Simulation summary

GaP (F-43m) with Te on 1.56% of the P sites (3.9×10²⁰ cm⁻³) (periodic array of neutral dopants, at the undoped r2SCAN lattice, no spin-orbit coupling) was studied in DFT-r2SCAN (remark: not checked against measurements; the sampled k-points may miss some valleys), where its εF − εc for the undoped host with a jellium background at matched electron concentration equals 0.141 eV. Within LAK on r2SCAN geometries, MgZnO2 (Pmc21) with H on 1.56% of the O sites (6.6×10²⁰ cm⁻³) (ordered alloy, periodic array of neutral dopants, site beside 2 Mg and 2 Zn, at the undoped r2SCAN lattice, site symmetry m, no spin-orbit coupling) (remark: not checked against measurements; another form is close in energy, and other methods may prefer it; the Fermi level is uncertain) is found to have an EF − EC of 0.622 eV. InGaZnO4 (R3m) with W on 6.25% of the Ga sites (7.7×10²⁰ cm⁻³) (crystal with Ga and Zn in separate layers, periodic array of neutral dopants, at the undoped r2SCAN lattice, site symmetry 3m, no spin-orbit coupling) was studied in LAK on r2SCAN geometries (remark: not checked against measurements; another form is close in energy, and other methods may prefer it), where its εF − εc for rigid undoped-host bands at matched electron concentration equals 0.971 eV and its Fermi-level density of states N(EF) for the same number of electrons in rigid host bands equals 1.5e+21 per eV per cm³. Ta-doped InGaZnO4 (R3m, 4% of In sites, 4.9×10²⁰ cm⁻³) (gallium and zinc occupying different crystal layers, neutral dopant superlattice, r2SCAN cell parameters of the undoped host, SOC excluded) was studied in DFT-r2SCAN (remark: not checked against measurements), where its εF − εc for rigid undoped-host bands at matched electron concentration equals 1.135 eV and its Fermi-level density of states N(EF) for the same number of electrons in rigid host bands equals 1.7e+21 per eV per cm³.